crystal; space group; system; functional; result
Sr3ScIn12; P4/mmm; Pb substituting for In (site 3 of 5), 1 in 24; GGA-PBEsol; density of states within about 0.4 eV of the Fermi level 0.515 states/eV per atom
La1 Mg4 Y1; F-43m; point defect Ca_Y, 1 in 8; r2SCAN+SOC; density of states within about 0.4 eV of the Fermi level 0.899 states/eV per atom
PuP (plutonium monophosphide); Fm-3m; point defect Te_P, 1 in 16; GGA-PBEsol; "density of states within about 0.4 eV of the Fermi level 2.911 states/eV per atom; spin polarisation near the Fermi level 94.23 %; net spin moment of the cell 79.51 μB; largest spin moment on one atom 4.564 μB"
Ni4 Y1 Zn8; C2/m; -; HSE; density of states within about 0.4 eV of the Fermi level 0.388 states/eV per atom
Al2 Cu3 Y1; Cmcm; point defect La_Y, 1 in 4; r²SCAN; density of states within about 0.4 eV of the Fermi level 0.391 states/eV per atom
Zr6RuIn2; P-62m; -; r2SCAN-L; density of states within about 0.4 eV of the Fermi level 1.121 states/eV per atom
MnRh2In; P4/mmm; under -1% of biaxial strain in the (001) plane; r²SCAN; "density of states within about 0.4 eV of the Fermi level 0.528 states/eV per atom; spin polarisation near the Fermi level 54.73 %; largest spin moment on one atom 3.988 μB"
C7 Hf4 Zr3; Cm; point defect B_C (site 4 of 7), 1 in 21; GGA-PBEsol; density of states within about 0.4 eV of the Fermi level 0.169 states/eV per atom
Ag5 Ba6 Ga1; C2/m; point defect In_Ag (site 3 of 3), 1 in 10; GGA-PBEsol; density of states within about 0.4 eV of the Fermi level 0.755 states/eV per atom
ordered Hf0.5Zr0.25Ti0.25N; P3m1; point defect C_N (next to 6 Hf), 1 in 16; DFT-LDA; density of states within about 0.4 eV of the Fermi level 0.287 states/eV per atom
Y-124 (Y-124); -; point defect Li_Cu (site 1 of 2), 25% Li; GGA-PBEsol; density of states within about 0.4 eV of the Fermi level 0.621 states/eV per atom
Sc3NiCu2; Cmmm; neutral Sc-on-Ni antisite, 24-atom cell; GGA-PBEsol; density of states within about 0.4 eV of the Fermi level 0.861 states/eV per atom
LuPtAs; P63/mmc; Si substituting for As, 25% Si; LAK; density of states within about 0.4 eV of the Fermi level 0.330 states/eV per atom
Cr2 Mo1; Fd-3m; -; GGA-PBEsol; density of states within about 0.4 eV of the Fermi level 1.343 states/eV per atom
Ag1 Au2 Mg2; P4/mbm; point defect V_Au^×, 30-atom cell; HSE03; density of states within about 0.4 eV of the Fermi level 0.285 states/eV per atom
Ag2 Ca3 P4 Zn2; P-3m1; point defect La_Ca (next to 3 Ag, 6 P and 3 Zn), 1 in 9; vdW-DF-cx; density of states within about 0.4 eV of the Fermi level 0.213 states/eV per atom